Simulation summary

Task: estimate the r2SCAN+U result for Ag2FeAlO4 [P-3m1].
Answer: quadrupole coupling size (Al) 4.96 MHz and highest NQR line (Al) 1.49 MHz